Simulation summary

* the transition state of the gas-phase insertion NiCl2 + SiF2 → Ni(SiClF2)Cl, triplet path, step 2 of 2: ωB97X-D3(BJ) Ni-Cl bond length (bond that breaks during the reaction) 2.91 angstrom, Ni-Cl MBO (bond broken on reaction) 0.17, r(Ni–Si) for the bond made in the reaction 2.27 angstrom, MBO(Ni–Si) for the bond formed during the reaction 0.94, r(Si–Cl) for the bond made in the reaction 2.09 angstrom, MBO(Si–Cl) for the bond formed during the reaction 1.05